DFT results

AcPtSb [P213]; r²SCAN+rVV10; modulus of rigidity: 27.7 GPa; E-modulus: 74.7 GPa